First-principles data

At the DFT-r2SCAN level, SrGe2I6 (C2/m) (remark: doubtful) shows a hole effective mass (harmonic mean over directions) of 1.208 mₑ.

According to SOGGA, RaAs2O6 (P-31m) has a hole effective mass (harmonic mean over directions) of 2.090 mₑ.